First-principles data

[r²SCAN-D4//ωB97X-D3(BJ)] gaseous Cr(CO)4(PH3), name: tetracarbonyl(phosphine)chromium (remark: not checked against measurements; the double hybrid and the other functionals disagree): VIE = 7.84 eV
[CCSD(T)//ωB97X-D3(BJ)] gaseous Te(NEt2)(OH), name: (diethylamido)(hydroxo)tellurium (remark: not checked against measurements): VIE = 8.02 eV, EA (adiabatic) = 0.63 eV, vertical photodetachment energy of the anion = 1.93 eV